With PBE0-D3(BJ)//ωB97X-D3(BJ), we obtain for dissociative ionization of gas-phase IrOF by electron impact to give IrO⁺ + F + 2e⁻ (remark: not checked against measurements) a thermodynamic threshold (T = 0 K) of 14.28 eV.
Calculations on the gas-phase ion-pair formation e⁻ + Rh(chd) → Rh⁻ + chd⁺ + e⁻ (chd: 1,3-cyclohexadiene) with B2GP-PLYP-D3(BJ)//ωB97X-D3(BJ) (remark: not checked against measurements; an atom's spin-orbit lowering may be too small) yield a thermodynamic threshold (T = 0 K) of 9.19 eV.
Calculations on the process PO2(OH)(g) + e⁻ → PO(OH)(g) + O⁺(g) + 2e⁻ with r2SCAN-D4//ωB97X-D3(BJ) (remark: not checked against measurements) yield a thermodynamic threshold (T = 0 K) of 18.81 eV.
With r2SCAN-D4//ωB97X-D3(BJ), we obtain for the gas-phase dissociative ionization e⁻ + SiHMeCl → SiHCl + CH3⁺ + 2 e⁻ (remark: not checked against measurements) a thermodynamic threshold (T = 0 K) of 12.74 eV.